r²SCAN run on Ag5Au3S4 [P1] finished: ΔE_f = -0.1 eV per atom
HSE06 run on AgCuHgGeTe4 [I-4] finished: ΔE_f = -0.2 eV per atom